DFT results

When a Zn atom (bonded to 4 O; 2.82 Å from the defect) at an O vacancy (charge 0; the missing O was bonded to 1 In, 1 Ga and 1 Zn; nearest metals Ga at 1.6 Å, In at 2.4 Å, Zn at 2.5 Å, Zn at 2.8 Å and In at 3.0 Å) in non-crystalline InGaZnO4 formed by cooling at 270 kelvin per picosecond is calculated with r2SCAN (remark: not checked against measurements; a learned potential made the glass; it may ionize in a larger cell; with the core hole its sign may differ), the initial-state Zn 1s binding-energy shift (relative to its element's mean in the defect-free film) is -0.03 eV and the initial-state Zn 1s binding-energy shift (relative to the same atom without the defect) is -0.09 eV.
We ran PBEsol + Landauer transport on interstitial N at the Σ9 (221)[1-10] symmetric tilt grain boundary in CsCl-type RuAl (3.75 solute atoms per nm²) (remark: the same calculation in r2SCAN missed its lab check on pure metals' clean boundaries; may not be converged) and found that its specific resistance added to the clean boundary's is 0.481 fΩ m², its specific resistance is 1.30 fΩ m², its mean electron reflection probability is 64.2 % and its Landauer conductance per area is 0.4938 ×10¹⁵ S/m².
We ran DD-RSH-CAM (Thomas-Fermi range) on a-InTiO_x (In:Ti = 5:1) (remark: a learned potential made the glass; not checked against measurements; this method's gaps are too wide, to judge by measurements on In-Ga-Zn oxides; larger cells give narrower gaps) and found that its calculated gap with tail states is 3.97 eV.
When Si on a lattice site in diamond-cubic germanium [Fd-3m] (at the measured lattice, charge 0, Td symmetry, local vibrational mode: the only one, 3-fold degenerate) is calculated with r2SCAN, the isotope shift of the harmonic wavenumber (³⁰Si in place of ²⁸Si at the defect's Si) is -10.2 cm-1.
We ran r2SCAN+rVV10//rev-vdW-DF2 on the reaction Ni(dmap)* + O* → Ni(CH3N(CH3)CH2C(CH3)O)* + OH* on Ni(111) (dmap: 1-dimethylamino-2-propoxide) (remark: the same calculation in rev-vdW-DF2 missed its lab check) and found that its activation barrier from the separately adsorbed reactants is 1.11 eV.
We ran ωB97M-V//ωB97X-D3(BJ) on the gas-phase dissociation ZrCp2Me⁻ → ZrCp2⁻ + CH3 (remark: not checked against measurements; a ground state's spin is unsure) and found that its dissociation energy at 0 K is 2.86 eV.
We ran HSE06 on r2SCAN+rVV10 geometries on Ga0.75Sc0.25N (wurtzite), Al content 33.3% of cation sites (stress-free, one quasi-random Ga20Al16Sc12N48 cell, uniform polarization reversal through the layered hexagonal structure) and found that its calculated band gap (at the transition state) is 3.27 eV.
We ran RPBE//rev-vdW-DF2 on protonation of adsorbed acac by H2O* to form Hacac* and OH* on Ru(10-11) (Hacac: acetylacetone (enol), acac: acetylacetonate) (remark: the saddle is mainly another motion than the bond's breaking) and found that its activation barrier from the separately adsorbed reactants is 0.60 eV.
When the reaction Ru(dmbd)(CO)3 → Ru(dmbd)(CO)2* + CO (Ru(dmbd)(CO)3 = tricarbonyl(2,3-dimethylbutadiene)ruthenium) at a full inhibitor layer of butanal (bound by butanal → C4H8O*; 0.9 per nm²) on amorphous Si3N4 with 4.3 NH2 and 4.3 NH per 100 Å² of surface (1.16 nm² cell, gas at 10 Pa) is calculated with transition-state theory on HSE06-D3(BJ)//r2SCAN+rVV10 (remark: not checked against measurements; from a constrained structure, not a true saddle; its edge-sharing tetrahedra may be unusually reactive; one patch of a glass that a learned potential made; the constraint may raise the top; the slab has a lower form; the true top may be higher; with estimated vibrations), the Arrhenius activation energy of the reaction from the adsorbed state (250 °C) is 1.83 eV, the log10 of the rate constant of the reaction from the adsorbed state in s⁻¹ (250 °C) is -3.5 and the log10 of the reaction probability per collision (250 °C) is -14.8.
When gaseous SbMe (name: methylantimony) is calculated with ωB97X-D3(BJ), the Hirshfeld charge on the Sb atom is 0.10 e, the Hirshfeld charge on the methyl ligand is -0.10 e, the Hirshfeld spin population on the Sb atom is 1.88 and the Hirshfeld spin population on the methyl ligand is 0.12.
When single Hf atom on freestanding pristine monolayer 1H-WS2 (where it lands) is calculated with r2SCAN+rVV10, the Bader charge of Hf is 1.08 e, the Hirshfeld moment of Hf is 2.04 μB, the net spin moment is 4 μB, the shortest Hf-S distance is 2.43 Å and the shortest Hf-W distance is 3.21 Å.
We ran r2SCAN on F at the coincidence interface of Mo(110) with TiN(001) (one solute atom per 0.84 nm², matched at 12:10 surface cells, rotated by 26.2°, TiN strained by -1.9% and -4.1%) (remark: not checked against measurements; an idealized interface, with no sites tried inside the TiN; the fracture surfaces are metastable) and found that its free-surface segregation energy from a substitutional site in bulk Mo (negative if bound) (solute on the TiN fracture surface) is -5.74 eV.